DFT results

[DFT-r2SCAN] half-Heusler HfIrSb [F-43m]: density = 13.12 g/cm³, mean distance to the nearest neighbour = 2.725 Å, lattice constant a = 6.293 Å, mean distance from the Sb site to its 4 nearest neighbours = 2.725 Å
[DFT-r2SCAN] Zr2Bi [I4/mmm]: density = 9.077 g/cm³, mean distance to the nearest neighbour = 2.990 Å, lattice constant a = 4.209 Å, lattice constant c = 16.17 Å, mean distance from the Zr site to its first shell of neighbours = 3.218 Å